formula; symmetry; theory; bulk modulus B_0 [GPa]
CrReO₄; P4̄3m; MACE-MPA-0 (machine-learned potential); 55